Computed values

We ran r2SCAN meta-GGA on antiperovskite Fe3RhN and found that its free-carrier plasma energy without interband screening is 3.29 eV, its lowest volume plasmon energy Ep is 9.29 eV, its solar absorptance αs (opaque) is 45 %, its daylight transmission at 10 nm thickness is 22 % and its mean interband ε″ (800–2500 nm) is 36.
When Ti4TaMn5 (P4/mmm) is calculated with r2SCAN meta-GGA, the free-carrier plasma energy without interband screening is 4.14 eV, the smallest principal value of unscreened ħω_p is 2.92 eV, the lowest volume plasmon energy Ep is 9.92 eV, the solar absorptance αs (opaque) is 44 %, the daylight transmission at 10 nm thickness is 20 % and the width of the hyperbolic frequency range is 0.00 eV.
We ran r2SCAN meta-GGA on Ba2PdGe2 (C2/m) and found that its free-carrier plasma energy without interband screening is 2.09 eV, its smallest principal value of unscreened ħω_p is 0.85 eV, its lowest volume plasmon energy Ep is 10.65 eV, its solar absorptance αs (opaque) is 54 %, its daylight transmission at 10 nm thickness is 42 % and its width of the hyperbolic frequency range is 0.00 eV.
When La2ScAu3Al4 (P-4m2) is calculated with r2SCAN meta-GGA, the free-carrier plasma energy without interband screening is 3.54 eV, the smallest principal value of unscreened ħω_p is 2.23 eV, the lowest volume plasmon energy Ep is 13.15 eV, the negative of the ratio of the real to the imaginary part of the permittivity at 633 nm is 0.23, the solar absorptance αs (opaque) is 42 % and the daylight transmission at 10 nm thickness is 29 %.
We ran r2SCAN meta-GGA on Rh3ZnIn3 (R-3m) and found that its free-carrier plasma energy without interband screening is 3.95 eV, its lowest volume plasmon energy Ep is 12.30 eV, its negative of the ratio of the real to the imaginary part of the permittivity at 633 nm is 0.45, its solar absorptance αs (opaque) is 39 %, its daylight transmission at 10 nm thickness is 30 % and its width of the hyperbolic frequency range is 0.00 eV.
We ran r2SCAN meta-GGA on Sc4MgCu (P4/mmm) and found that its free-carrier plasma energy without interband screening is 3.05 eV, its smallest principal value of unscreened ħω_p is 2.36 eV, its lowest volume plasmon energy Ep is 12.62 eV, its negative of the ratio of the real to the imaginary part of the permittivity at 633 nm is 0.08, its solar absorptance αs (opaque) is 42 % and its daylight transmission at 10 nm thickness is 29 %.
When Ba2Pd4SbAs3 (P-4m2) is calculated with r2SCAN meta-GGA, the free-carrier plasma energy without interband screening is 3.77 eV, the smallest principal value of unscreened ħω_p is 1.61 eV, the lowest volume plasmon energy Ep is 12.50 eV, the negative of the ratio of the real to the imaginary part of the permittivity at 633 nm is 0.72, the solar absorptance αs (opaque) is 43 % and the daylight transmission at 10 nm thickness is 58 %.
We ran r2SCAN+rVV10 on Ba2LaS3 (P-3m1) and found that its free-carrier plasma energy without interband screening is 2.83 eV, its smallest principal value of unscreened ħω_p is 1.54 eV, its lowest volume plasmon energy Ep is 1.45 eV, its threshold photon energy ħω_ib for interband absorption is 0.39 eV, its transparency window width above the plasmon energy is 0.21 eV and its solar absorptance αs (opaque) is 69 %.
We ran r2SCAN meta-GGA on Mg2ZrIn4Sn (I4/mmm) and found that its free-carrier plasma energy without interband screening is 5.42 eV, its smallest principal value of unscreened ħω_p is 4.97 eV, its lowest volume plasmon energy Ep is 12.46 eV, its negative of the ratio of the real to the imaginary part of the permittivity at 633 nm is 0.40, its solar absorptance αs (opaque) is 28 % and its daylight transmission at 10 nm thickness is 12 %.
We ran r2SCAN meta-GGA on CaAg11Zn (C2/m) and found that its free-carrier plasma energy without interband screening is 6.29 eV, its smallest principal value of unscreened ħω_p is 5.60 eV, its lowest volume plasmon energy Ep is 7.52 eV, its negative of the ratio of the real to the imaginary part of the permittivity at 633 nm is 3.1, its solar absorptance αs (opaque) is 15 % and its daylight transmission at 10 nm thickness is 45 %.
When Ru2GaB (Cmcm) is calculated with r2SCAN meta-GGA, the free-carrier plasma energy without interband screening is 4.59 eV, the smallest principal value of unscreened ħω_p is 3.18 eV, the lowest volume plasmon energy Ep is 22.54 eV, the solar absorptance αs (opaque) is 48 %, the daylight transmission at 10 nm thickness is 22 % and the width of the hyperbolic frequency range is 0.06 eV.
When LaYPtGa (Amm2) is calculated with r2SCAN meta-GGA, the free-carrier plasma energy without interband screening is 3.08 eV, the smallest principal value of unscreened ħω_p is 2.34 eV, the lowest volume plasmon energy Ep is 12.48 eV, the negative of the ratio of the real to the imaginary part of the permittivity at 633 nm is 0.23, the solar absorptance αs (opaque) is 43 % and the daylight transmission at 10 nm thickness is 36 %.